compound  space group  case  functional  result  measured
β-silicon nitride  P6₃/m  -2% biaxial strain in the (0001) plane  HSE06@PBE  calculated electronic band gap 5.40 eV  unstrained Si3N4 (amorphous): band gap = 5.0 eV (stoichiometric)
KTaS₃  R3m  at 4 GPa  r2SCAN  volume strain εV -5.729 %  -
Hg₄Te₂SeS  Cm  -  vdW-DF  conduction-band effective mass 0.49 m_e  -
Hf2CN  R-3m  +3% uniaxial strain along [0001]  CHGNet 0.3.0 (machine-learned potential)  E_strain 8.037 meV/atom; uniaxial stress σ (positive in tension) 6.647 GPa  -